Calculated properties

amorphous SiO2 with 4.1 OH per nm², reaction O-H* + MoF6 → O-MoF5* + HF at a full inhibitor layer of ethanol (bound by EtOH + OH* → C2H5O* + H2O; 3.4 per nm²), less one molecule per cell,, 1.45 nm² cell, gas at 10 Pa / transition-state theory on rev-vdW-DF2//r2SCAN+rVV10 (remark: not checked against measurements; one patch of a glass that a learned potential made; the slab has a lower form; with estimated vibrations) / Arrhenius activation energy of the reaction from the adsorbed state (400 °C): 0.58 eV / log10 of the rate constant of the reaction from the adsorbed state in s⁻¹ (400 °C): 6.2 / log10 of the reverse rate constant in s⁻¹ (400 °C): 12.3 / log10 of the reaction probability per collision (400 °C): -8.2